Computed values

| compound | case | functional | Bader atomic charge of the reacting silicon atom in the transition-state structure [e] | Bader atomic charge of the reacting oxygen atom in the transition-state structure [e] | Bader atomic charge of the reacting fluorine atom in the transition-state structure [e] | Bader atomic charge of the reacting hydrogen atom in the transition-state structure [e] |
|---|---|---|---|---|---|---|
| α-cristobalite SiO2(101) with 4.9 ≡Si-OH per nm² (one OH per surface Si bearing it) | etch step (*O)3SiF + HF(g) → (*O)2SiF2 + *OH (HF breaking the Si-O back bond), in-plane supercell area: 1.63 nm2 | r2SCAN+rVV10 | 3.37 | -1.59 | -0.80 | 0.68 |